Simulation summary

formula; space group; method; result
Pr4Pd10In21; C2/m; DFT (r2SCAN); "Bader volume averaged over Pr sites 21.8 Å3; Bader volume averaged over Pd sites 21.4 Å3; Bader volume averaged over In sites 21.5 Å3"
Fr2Rh3S4; Fmmm; r2SCAN+rVV10; "Bader volume averaged over Fr sites 38.7 Å3; Bader volume averaged over Rh sites 18.5 Å3; Bader volume averaged over S sites 25.4 Å3"
Zr3RhSe; Cmcm; DFT (r2SCAN); "Bader volume averaged over Zr sites 17.2 Å3; Bader volume averaged over Rh sites 28.1 Å3; Bader volume averaged over Se sites 24.7 Å3"
Na2PtRh2Se6; C2/m; DFT (r2SCAN); "Bader volume averaged over Na sites 10.1 Å3; Bader volume averaged over Pt sites 17.9 Å3; Bader volume averaged over Rh sites 15.7 Å3; Bader volume averaged over Se sites 29.2 Å3"
Ta; P63/mmc; DFT (r2SCAN); Bader volume averaged over Ta sites 18.6 Å3
Rb3Mg2Cl7; I4/mmm; r2SCAN+rVV10; "Bader volume averaged over Rb sites 27.4 Å3; Bader volume averaged over Mg sites 5.4 Å3; Bader volume averaged over Cl sites 31.7 Å3"
Tl2Mn3O8; C2/m; r2SCAN+U; "Bader volume averaged over Tl sites 17.3 Å3; Bader volume averaged over Mn sites 7.4 Å3; Bader volume averaged over O sites 12.6 Å3"
Zr2Rh3Al9; C2/c; DFT (r2SCAN); "Bader volume averaged over Zr sites 15.9 Å3; Bader volume averaged over Rh sites 33.7 Å3; Bader volume averaged over Al sites 9.6 Å3"
InVI2F; P4/mmm; r2SCAN+U+rVV10; "Bader volume averaged over In sites 28.9 Å3; Bader volume averaged over V sites 12.4 Å3; Bader volume averaged over I sites 39.8 Å3; Bader volume averaged over F sites 15.3 Å3"
MnPdTeO6; P-31c; r2SCAN+U; "Bader volume averaged over Mn sites 10.1 Å3; Bader volume averaged over Pd sites 10.9 Å3; Bader volume averaged over Te sites 8.7 Å3; Bader volume averaged over O sites 12.5 Å3"
Y3InS6; Pnnm; DFT (r2SCAN); "Bader volume averaged over Y sites 14.4 Å3; Bader volume averaged over In sites 14.7 Å3; Bader volume averaged over S sites 26.0 Å3"
ordered LaGe0.5Si0.5; Cmc2_1; DFT (r2SCAN); "Bader volume averaged over La sites 25.2 Å3; Bader volume averaged over Ge sites 27.6 Å3; Bader volume averaged over Si sites 27.3 Å3"
NaYb(BH4)4; C2/c; DFT (r2SCAN); "Bader volume averaged over Na sites 10.3 Å3; Bader volume averaged over Yb sites 13.3 Å3; Bader volume averaged over B sites 3.9 Å3; Bader volume averaged over H sites 10.8 Å3"
HfPd2Ga2; Pmmn; DFT (r2SCAN); "Bader volume averaged over Hf sites 14.7 Å3; Bader volume averaged over Pd sites 18.6 Å3; Bader volume averaged over Ga sites 14.6 Å3"
La2Zn2In3; Cmcm; DFT (r2SCAN); "Bader volume averaged over La sites 25.2 Å3; Bader volume averaged over Zn sites 20.2 Å3; Bader volume averaged over In sites 29.6 Å3"
Sr2Pt4Ga3Sn; P-4m2; DFT (r2SCAN); "Bader volume averaged over Sr sites 18.0 Å3; Bader volume averaged over Pt sites 26.2 Å3; Bader volume averaged over Ga sites 15.0 Å3; Bader volume averaged over Sn sites 20.2 Å3"
Ca3Al2Sn3; Pnma; DFT (r2SCAN); "Bader volume averaged over Ca sites 15.5 Å3; Bader volume averaged over Al sites 16.6 Å3; Bader volume averaged over Sn sites 45.1 Å3"
orthoferrite SmFeO3; Pnma; r2SCAN+U; "Bader volume averaged over Sm sites 14.7 Å3; Bader volume averaged over Fe sites 7.3 Å3; Bader volume averaged over O sites 12.1 Å3"
ordered ZrAgGe0.5Si0.5As; P-4m2; DFT (r2SCAN); "Bader volume averaged over Zr sites 14.3 Å3; Bader volume averaged over Ag sites 16.9 Å3; Bader volume averaged over Ge sites 19.8 Å3; Bader volume averaged over Si sites 19.1 Å3; Bader volume averaged over As sites 22.2 Å3"
Zr3Pd2Al4; C2/m; DFT (r2SCAN); "Bader volume averaged over Zr sites 15.6 Å3; Bader volume averaged over Pd sites 26.8 Å3; Bader volume averaged over Al sites 14.9 Å3"
Ca3Pd2; R-3; DFT (r2SCAN); "Bader volume averaged over Ca sites 16.6 Å3; Bader volume averaged over Pd sites 39.8 Å3"
PdAu3In3Sn3; P3m1; DFT (r2SCAN); "Bader volume averaged over Pd sites 20.8 Å3; Bader volume averaged over Au sites 25.1 Å3; Bader volume averaged over In sites 21.3 Å3; Bader volume averaged over Sn sites 23.1 Å3"
TiPt2Zn3; C2/m; DFT (r2SCAN); "Bader volume averaged over Ti sites 9.3 Å3; Bader volume averaged over Pt sites 20.3 Å3; Bader volume averaged over Zn sites 12.3 Å3"
CsHgScTe3; Cmcm; r2SCAN+rVV10; "Bader volume averaged over Cs sites 38.5 Å3; Bader volume averaged over Hg sites 25.7 Å3; Bader volume averaged over Sc sites 12.4 Å3; Bader volume averaged over Te sites 44.0 Å3"
cubic potassium metaaluminate; -; DFT (r2SCAN); "Bader volume averaged over K sites 21.4 Å3; Bader volume averaged over Al sites 3.3 Å3; Bader volume averaged over O sites 19.4 Å3"
VBrCl2; P-1; r2SCAN+U+rVV10; "Bader volume averaged over V sites 9.4 Å3; Bader volume averaged over Br sites 33.8 Å3; Bader volume averaged over Cl sites 29.2 Å3"
Y6SiTe5; C2/m; r2SCAN+rVV10; "Bader volume averaged over Y sites 17.1 Å3; Bader volume averaged over Si sites 35.5 Å3; Bader volume averaged over Te sites 40.7 Å3"
Mg14HfSb; Amm2; DFT (r2SCAN); "Bader volume averaged over Mg sites 17.2 Å3; Bader volume averaged over Hf sites 62.4 Å3; Bader volume averaged over Sb sites 45.6 Å3"
Fe3Ni; Immm; DFT (r2SCAN); "Bader volume averaged over Fe sites 11.3 Å3; Bader volume averaged over Ni sites 12.3 Å3"
Ca3In2; C2/c; DFT (r2SCAN); "Bader volume averaged over Ca sites 17.5 Å3; Bader volume averaged over In sites 51.7 Å3"
AgSe2; Pa-3; DFT (r2SCAN); "Bader volume averaged over Ag sites 18.6 Å3; Bader volume averaged over Se sites 25.3 Å3"
MnFeGa12; Pm; DFT (r2SCAN); "Bader volume averaged over Mn sites 13.0 Å3; Bader volume averaged over Fe sites 13.2 Å3; Bader volume averaged over Ga sites 17.8 Å3"